DFT results

compound & space group & system & functional & remark & highest zone-center phonon frequency [cm⁻¹] \\
\hline
NaBrF2 & P6_3/mmc & -1.5% uniaxial strain along [0001] & r²SCAN & without LO-TO splitting & 525 \\